With LAK on r2SCAN geometries, we obtain for an In atom (bonded to 5 O; 2.73 Å from the defect) at interstitial H (charge +1; as a hydroxyl; nearest metals In at 2.6 Å, In at 2.7 Å, In at 2.7 Å, Zn at 2.7 Å and Zn at 3.6 Å) in low-density a-InGaZnO4 model with ρ = 5.24 g·cm⁻³ (remark: such values missed their lab check, which had only other elements; a learned potential made the glass) a quadrupole coupling C_Q of ¹¹⁵In of 200 MHz.